Simulation summary

Task: estimate the r2SCAN+rVV10 result for a surface Hf atom (bonded to 6 O, and to N of the adsorbate; 0.8 Å below the adsorbate-free surface's top heavy atom) beside intact adsorbed SiH3(NiPr2) on bare monoclinic HfO2(-111) (coverage 0.76 per nm²) (remark: at best metastable, as a reacted form is lower).
Answer: shortest Hf–O bond 2.03 Å, largest bond length d(Hf–O) 2.30 Å and Hf(surface)-N(adsorbate) bond distance 2.49 Å